| formula | symmetry | case | theory | remark | result | experiment |
|---|---|---|---|---|---|---|
| tetragonal MnPdGa₂ | P4/mmm | - | PBEsol | not the ground state | lowest optical phonon at the zone centre (negative if imaginary) 88.52 cm⁻¹ | - |
| tetragonal Ba₂TaTiO₆ | P4/mmm | - | HSE06 | - | lowest optical phonon at the zone centre (negative if imaginary) 100.3 cm⁻¹ | - |
| orthorhombic TaMo₆ | Fmmm | - | PET-MAD-S 1.6 (machine-learned potential) | - | lowest optical phonon at the zone centre (negative if imaginary) 58.90 cm⁻¹ | - |
| Cd2NiO3 | P-3m1 | - | SevenNet-l3i5 (machine-learned potential) | - | lowest optical phonon at the zone centre (negative if imaginary) 84.47 cm⁻¹ | - |
| hexagonal Kr | P6₃/mmc | [11̄00] axis strained uniaxially by -1% | SevenNet-0+D3(BJ) (machine-learned potential) | - | lowest optical phonon at the zone centre (negative if imaginary) 28.30 cm⁻¹ | - |
| Zr3PdNiCuAl3 | P-6 | - | EAM (force field) | doubtful: it relaxed to a cell whose proportions differ from the given one's by over 8% | lowest optical phonon at the zone centre (negative if imaginary) 86.06 cm⁻¹ | - |
| Y2PdZn | P4/mmm | - | SevenNet-l3i5 (machine-learned potential) | - | lowest optical phonon at the zone centre (negative if imaginary) 72.03 cm⁻¹ | - |
| orthorhombic TiCr₂B₄ | Immm | - | MACE-MPA-0 (machine-learned potential) | - | lowest optical phonon at the zone centre (negative if imaginary) 205.7 cm⁻¹ | - |
| monoclinic C₆H₂F₄ | P2₁/c | at a pressure of 4 GPa | HSE06+D3(BJ) | - | lowest optical phonon at the zone centre (negative if imaginary) 51.22 cm⁻¹ | - |
| tetragonal BaSrAu₂S₂Br₂ | P4mm | - | PET-MAD-S 1.6 (machine-learned potential) | - | lowest optical phonon at the zone centre (negative if imaginary) 28.15 cm⁻¹ | - |
| orthorhombic NaCu₃ZrSe₂S₂ | Cmm2 | - | PBEsol | - | lowest optical phonon at the zone centre (negative if imaginary) 64.75 cm⁻¹; onset of strong absorption (10 per μm) 2.509 eV; reflectance at 589 nm 27.34 %; refractive index at 589 nm 3.187; extinction coefficient at 589 nm 0.116; refractive index at 193 nm 2.190 | - |
| UNi2In | Fm-3m | +2.4% biaxial strain in the (001) plane | PBEsol | - | lowest optical phonon at the zone centre (negative if imaginary) -57.49 cm⁻¹ | - |
| hexagonal VNiGa | P6₃/mmc | - | HSE06 | - | lowest optical phonon at the zone centre (negative if imaginary) 71.33 cm⁻¹ | - |
| triclinic C₁₂H₄I₄O₂S₄ | P1̄ | at a pressure of 1.5 GPa | PET-MAD-S 1.6+D3(BJ) (machine-learned potential) | - | lowest optical phonon at the zone centre (negative if imaginary) 44.56 cm⁻¹ | - |
| In4GaN2As3 | Cm | - | PET-OMAD-S (machine-learned potential) | - | lowest optical phonon at the zone centre (negative if imaginary) 35.85 cm⁻¹ | - |
| tetragonal CuScTe₂ | I4̄2d | - | SevenNet-0 (machine-learned potential) | - | lowest optical phonon at the zone centre (negative if imaginary) 40.16 cm⁻¹ | - |
| CsGaCl3 | Fm-3m | - | PBEsol | - | lowest optical phonon at the zone centre (negative if imaginary) 46.89 cm⁻¹ | - |
| monoclinic InGaAlSb₃ | Cm | [001] axis strained uniaxially by +3% | HSE06 | - | lowest optical phonon at the zone centre (negative if imaginary) 52.25 cm⁻¹ | - |
| orthorhombic LaNi₄Pb | Cmmm | - | MACE-MPA-0 (machine-learned potential) | - | lowest optical phonon at the zone centre (negative if imaginary) 58.28 cm⁻¹ | - |
| tetragonal V₃NbMn₂ | P4/mmm | - | SevenNet-l3i5 (machine-learned potential) | - | lowest optical phonon at the zone centre (negative if imaginary) 99.20 cm⁻¹ | - |
| MgNi2Al | P63/mmc | - | EAM (force field) | - | lowest optical phonon at the zone centre (negative if imaginary) 100.7 cm⁻¹ | - |
| wurtzite AlP | P63mc | -1.5% biaxial strain in the (0001) plane | PBEsol | - | lowest optical phonon at the zone centre (negative if imaginary) 96.75 cm⁻¹; mean electronic relative permittivity 8.426; long-wavelength refractive index (mean over directions) 2.903; birefringence (extraordinary less ordinary index) 0.083 | unstrained AlP (F-43m): electronic permittivity 7.54; unstrained AlP (zincblende, F-43m): refractive index 3 (298 K) |
| rhombohedral Mg₃Sn₂S₂Te₃ | R3m | - | PET-OMat-S (machine-learned potential) | - | lowest optical phonon at the zone centre (negative if imaginary) 29.87 cm⁻¹ | - |
| Sn3ZnS4 | Pm-3m | - | LDA | - | lowest optical phonon at the zone centre (negative if imaginary) -103.3 cm⁻¹ | - |